DFT results

Within r2SCAN ΔSCF on r2SCAN+rVV10 geometries, a surface Zn atom (bonded to 4 O; 1.3 Å below the adsorbate-free surface's top heavy atom; one of 4 alike) beside intact adsorbed SiF4 on hydroxylated wurtzite ZnO(0001) (5.6 bridging OH/nm²) (at a coverage of 0.92/nm²) (remark: its lab check passed, but had no case like this; the slab has an unscreened polarization field; the slab's own field lowers the top's lines by roughly 0.2 eV against the substrate's; a bond of the surface opens) is found to have a core-level Zn 2p3/2 binding-energy shift (relative to the substrate's own line) of 0.38 eV and an initial-state part of the Zn 2p3/2 shift (relative to the substrate's own line) of 0.18 eV.